{"compound": "PbZrBr6", "system": "2D sheet, strained -3% along both in-plane axes", "method": "DFT-LDA", "ionization potential [eV]": 6.8}
{"compound": "Zn2GaAl3O8", "space_group": "Cm", "system": "+1% uniaxial strain along [010]", "method": "DFT (PBEsol)", "longest distance from Zn to its first shell of neighbours [Å]": 1.957, "mean transverse strain [%]": -0.356}
{"compound": "BAlAsSb", "space_group": "R3m, No. 160", "method": "DFT (PBE)", "density [g/cm³]": 4.514, "mean distance to the nearest neighbour [Å]": 2.344, "lattice constant a [Å]": 3.875, "lattice constant c [Å]": 19.90, "mean distance from the B site to its 4 nearest neighbours [Å]": 2.312}
{"compound": "TaNbAs2", "space_group": "Imm2, No. 44", "system": "+1% (001) biaxial strain, out-of-plane dimension fixed", "method": "DFT (PBEsol)", "lowest optical phonon at the zone centre (negative if imaginary) [cm⁻¹]": 130.1}
{"compound": "hexagonal La2O3", "space_group": "P-3m1, No. 164", "experimental value": "formation enthalpy -1793 kJ/mol (trigonal)", "method": "PBE+D3", "remark": "doubtful: it includes the strain energy of another functional's geometry", "formation energy [eV per atom]": -3.4}
{"compound": "FePtAs", "space_group": "P-62m, No. 189", "system": "-1.2% (0001) biaxial strain", "method": "DFT (PBE)", "density of states within about 0.2 eV of the Fermi level [states/eV per atom]": 1.108, "spin polarisation near the Fermi level [%]": -63.94, "largest spin moment on one atom [μB]": 2.652, "energy relative to the unstrained cell [meV/atom]": 2.695, "mean in-plane stress, positive in tension [GPa]": -2.024}
{"compound": "Fe2CoNi", "space_group": "P4/mmm, No. 123", "method": "PET-OMat-S (machine-learned potential)", "volume [Å³ per atom]": 11}
{"compound": "rock-salt AlSb", "space_group": "Fm-3m, No. 225", "method": "DFT (PBE)", "density of states within about 0.2 eV of the Fermi level [states/eV per atom]": 0.578, "mean Fermi velocity [10⁵ m/s]": 8.688}
{"compound": "Cs2TiPCl", "space_group": "P-6m2", "method": "revTPSS", "remark": "doubtful: it includes the strain energy of another functional's geometry", "formation energy [eV per atom]": -0.8}
{"compound": "10H-ZnS", "space_group": "P63mc", "system": "at 3 GPa", "experimental value": "ZnS (phase not stated) at ambient pressure: hole mass 0.57 m_e (average weighted mass)", "method": "DFT (PBE)", "hole mass (harmonic mean over directions) [m_e]": 0.406}
{"compound": "CdHgTe2", "space_group": "Pmc21, No. 26", "system": "uniaxial ε_[100] = +3.6%, ε_⊥ = 0", "method": "DFT (PBEsol)", "energy relative to the unstrained cell [meV/atom]": 7.587, "uniaxial stress, positive in tension [GPa]": 2.026}
{"compound": "Nb2O5", "space_group": "Pbam, No. 55", "method": "SevenNet-l3i5+D3(BJ) (machine-learned potential)", "energy relative to the I4/mmm structure [meV/atom]": -71.39}